First-principles data

Q: What does PBEsol give for orthorhombic GdCu2 (space group Imma) (+3% biaxial strain in the (001) plane, other dimensions held)?
A: The density of states N(E) averaged over approximately EF ± 0.2 eV is 0.746 states/eV per atom, the degree of spin polarisation around EF is -12.86 %, the highest spin magnetic moment among all atomic sites is 7.024 μB and the mean in-plane stress (negative in compression) is 4.854 GPa.

Task: estimate the r2SCAN+rVV10 result for Ti4TaAl5 (space group P4/mmm) (+1.6% biaxial strain in the (001) plane).
Answer: calculated energy band gap 0.0 eV

Task: estimate the r²SCAN result for tetragonal CoIr2Pd2 (space group I4/mmm) (remark: doubtful: two programs disagree under PBEsol).
Answer: density of states N(E) averaged over approximately EF ± 0.2 eV 1.259 states/eV per atom

Task: estimate the PET-OMat-S (machine-learned potential) result for rhombohedral IrCu5 (space group R32).
Answer: compression modulus 169 GPa

Q: What does r²SCAN give for orthorhombic Ni8Zn5HgGe2 (space group Cmmm) (+2.4% biaxial strain in the (001) plane, other dimensions held)?
A: The density of states N(E) averaged over approximately EF ± 0.4 eV is 0.497 states/eV per atom, the ΔE vs. the undeformed cell is 14.04 meV/atom and the mean in-plane stress (negative in compression) is 7.225 GPa.

Q: What does MACE-MPA-0 (machine-learned potential) give for orthorhombic HfZrCuNiSn4 (space group Pmm2)?
A: The lowest Γ-point phonon frequency excluding acoustic modes (imaginary reported as negative) is 35.96 cm^-1.

Task: estimate the PBEsol result for tetragonal CoPt6Ni (space group P4/mmm).
Answer: mean atomic volume 14 Å^3/atom

Q: What does PBEsol give for Mn2Co4AlSn (space group R-3m)?
A: The lowest Γ-point phonon frequency excluding acoustic modes (imaginary reported as negative) is 134.6 cm^-1.

Task: estimate the LDA result for monoclinic NaAuCl4 (space group C2/c).
Answer: hole eff. mass (directional harmonic avg.) 2.139 mₑ

Q: What does r²SCAN give for tetragonal Mo3GeSi5 (space group I4mm) (+2% biaxial strain in the (110) plane)?
A: The mean atomic volume is 14 Å^3/atom.

Q: What does GFN1-xTB (tight binding) give for rhombohedral Cu6Sn (space group R-3m)?
A: The C11 is 147.2 GPa, the C12 is 81.45 GPa, the C13 is 63.68 GPa, the C33 is 151.9 GPa and the C44 is 20.17 GPa.

Q: What does LDA give for monoclinic CsNaLiSb (space group P21/m)?
A: The calculated energy band gap is 0.7 eV.

Task: estimate the r²SCAN result for tetragonal NbRhAuZn (space group I-4m2).
Answer: calculated energy band gap 0.0 eV

Q: What does r²SCAN give for orthorhombic CoFeBi2O8 (space group Cmmm) (at 1.5 GPa)?
A: The density of states N(E) averaged over approximately EF ± 0.4 eV is 0.205 states/eV per atom, the degree of spin polarisation around EF is -11.60 % and the highest spin magnetic moment among all atomic sites is 2.203 μB.

Q: What does SevenNet-0 (machine-learned potential) give for tetragonal Cs2K3AuO2Te (space group P-4m2)?
A: The lowest Γ-point phonon frequency excluding acoustic modes (imaginary reported as negative) is 17.18 cm^-1.

Q: What does PET-MAD-S 1.6 (machine-learned potential) give for tetragonal silver aluminum sulfide (space group P42/m)?
A: The compression modulus is 10 GPa.

Q: What does HSE06 give for tetragonal Mg2La2Sb2O (space group I4/mmm)?
A: The C33 is 145.0 GPa, the C44 is 36.13 GPa, the Hill-averaged Poisson ratio is 0.246, the polycrystalline longitudinal sound velocity is 4.701 km s⁻¹, the transverse elastic wave velocity in the polycrystal is 2.730 km s⁻¹ and the Debye temperature (elastic) is 316.0 K.

Q: What does SG4 give for monoclinic TaNbI6Br2 (space group C2) (+1.5% uniaxial strain along [010])?
A: The me* is 1.76 mₑ.

Q: What does HSE06 give for MgAgZn2Se4 (space group Ama2) (remark: doubtful: it includes the strain energy of another functional's geometry)?
A: The energy relative to the ordered I-42m structure is -17.14 meV/atom.

Task: estimate the OFR2 result for alpha-Sr2VO4 (-1% biaxial strain in the (100) plane).
Answer: net magnetic moment μ 0.1 Bohr magnetons per atom

Task: estimate the optB88-vdW result for tetragonal AgPd2Zn (space group P4/mmm) (started as Cmmm).
Answer: mean atomic volume 16 Å^3/atom

Q: What does MS2 give for AgNbWO6 (space group P-421m) (remark: doubtful: the result may owe much to the strain of another method's geometry)?
A: The E_onset (α = 10 μm⁻¹) is 2.999 eV.

Task: estimate the optB86b-vdW result for Ba2Pd6GaAs (space group R-3m) (remark: doubtful: it includes the strain energy of another functional's geometry).
Answer: formation energy -0.6 eV per atom

Q: What does LDA give for trigonal Ba3MnSb2O6 (space group P-3m1) (at 9 GPa)?
A: The density of states N(E) averaged over approximately EF ± 0.4 eV is 0.185 states/eV per atom, the degree of spin polarisation around EF is 22.52 % and the highest spin magnetic moment among all atomic sites is 4.002 μB.

Task: estimate the PET-OMat-S+D3(BJ) (machine-learned potential) result for CI2Se4 (space group Pna21) (remark: doubtful: it relaxed to a cell whose proportions differ from the given one's by over 8%; without LO-TO splitting).
Answer: highest optical phonon frequency at Γ 860 cm^-1

Task: estimate the PBEsol result for orthorhombic Fe3Pd3Mn2 (space group Pmmm) (+1.6% biaxial strain in the (001) plane, other dimensions held) (remark: not the ground state).
Answer: net magnetic moment μ 2.1 Bohr magnetons per atom

Q: What does PBEsol give for monoclinic In5Ga3P4As4 (space group Cm)?
A: The mean atomic volume is 25 Å^3/atom.

Q: What does vdW-DF2 give for trigonal Ag2Ni (space group P-3m1)?
A: The mean atomic volume is 17 Å^3/atom.

Q: What does r²SCAN give for monoclinic BeSnPSb (space group Cc) (on the lattice of BeSnPAs)?
A: The polycrystalline shear modulus in the Voigt-Reuss-Hill approximation is 48.20 GPa, the modulus of elasticity (Hill average) is 124.8 GPa, the Hill-averaged Poisson ratio is 0.294, the polycrystalline longitudinal sound velocity is 5.462 km s⁻¹, the transverse elastic wave velocity in the polycrystal is 2.950 km s⁻¹ and the Debye temperature (elastic) is 355.2 K.

Task: estimate the PET-OMat-S (machine-learned potential) result for cubic Pd3Sb (space group Pm-3m) (on the lattice of Ni3Sb).
Answer: compression modulus 501 GPa

Q: What does HSE06 give for tetragonal Sn4Se5 (space group I4/m) (+4.5% shear strain between [100] and [001])?
A: The density of states N(E) averaged over approximately EF ± 0.2 eV is 0.390 states/eV per atom.

Task: estimate the r²SCAN result for orthorhombic tungsten disilicide (space group Pnma) (-0.8% biaxial strain in the (001) plane).
Answer: density of states N(E) averaged over approximately EF ± 0.4 eV 0.093 states/eV per atom, ΔE vs. the undeformed cell 2.600 meV/atom and mean in-plane stress (negative in compression) -3.757 GPa